Computed values

| Formula | Symmetry | Case | Theory | Remark | Result |
|---|---|---|---|---|---|
| NbNiPt | C2/c, monoclinic | under biaxial strain of +4.5% in the (001) plane | PET-MAD-S 1.6 (machine-learned potential) | - | wavenumber of the lowest-lying optical phonon at the Brillouin zone centre (negative if imaginary) 76.13 cm⁻¹ |
| ordered MoGe0.5Si1.5 | Cm, monoclinic | - | DFT (PBEsol) | without LO-TO splitting | highest phonon wavenumber at q = 0 (without LO–TO splitting) 415 cm⁻¹ |
| NiSb2Zn | P-3m1, trigonal | using the AuNiSb2 cell parameters | DFT (r2SCAN) | - | electron-phonon resistivity at 300 K 23.0 micro-ohm cm |
| Pb2CdSSe2 | Imm2 | - | DFT (r2SCAN) | doubtful | hole effective mass mh* harmonically averaged over directions 0.305 m₀ |